First-principles data

crystal & space group & case & functional & result & experiment \\
\hline
CoNi2Cu & C2/m & -1% biaxial strain in the (001) plane & PET-OMat-S (machine-learned potential) & strain energy 2.014 meV atom⁻¹; mean in-plane stress (negative in compression) -2.993 GPa & - \\
A-La$_2$O$_3$ & - & - & PBE0 & theoretical energy gap 6.12 eV & band gap 6.0 eV (approximate) \\
ordered Ge$_{0.75}$Si$_{0.25}$O$_2$ & No. 12 & -1% uniaxial deformation along [001] & HSE06@PBE & theoretical energy gap 4.33 eV & - \\
R8 Ge & - & - & GGA-PBEsol & Debye temperature from elastic wave velocities 328.6 K & Ge (phase not stated): Debye temperature 374 K (listed as high-temperature value) \\